Calculated properties

Compound; System; Functional; Remark; Diffusion cross section at 100 eV [Å²]; Diffusion cross section at 300 eV [Å²]; Diffusion cross section at 1000 eV [Å²]; Diffusion cross section at 3000 eV [Å²]
Ti–Cr pair (neutral atoms, isolated); collision treated classically, repulsive wall only, lowest state found, as a function of relative translational energy; scalar-relativistic PBE0; not checked against measurements; 2.83; 1.78; 0.978; 0.477
Ne–Ag pair (neutral atoms, isolated); collision treated classically, repulsive wall only, lowest state found, as a function of relative translational energy; scalar-relativistic LDA; not checked against measurements; 3.27; 1.92; 0.956; 0.449